Calculated properties

According to DFT-HSE06, O at the site of a nitrogen dangling bond with three Ga neighbours, near the interface of SiO₂ grown on the polar faces of Al₀.₂₅Ga₀.₇₅N (1.1 Å from the SiO₂/N-face Al₀.₂₅Ga₀.₇₅N(0001̄) interface (interface 2), on the Al₀.₂₅Ga₀.₇₅N side) (remark: one site in one model; not checked against measurements) has a passivation reaction energy (negative if exothermic) exchanging atoms with O₂ molecules and N₂ molecules at a Fermi level at mid-gap of Al₀.₂₅Ga₀.₇₅N of -4.37 eV.
At the HISS level, an N dangling bond (backed by three Ga) with O in place of the N near the interface of Si3N4 on the polar faces of Al0.25Ga0.75N (1.0 Å into the Al0.25Ga0.75N from interface 2, the N face, (000-1), of Al0.25Ga0.75N against Si3N4) (remark: one site in one model; not checked against measurements) shows a passivation reaction energy (negative if exothermic) exchanging atoms with O₂ molecules and N₂ molecules at a Fermi level at mid-gap of Al₀.₂₅Ga₀.₇₅N of -4.08 eV.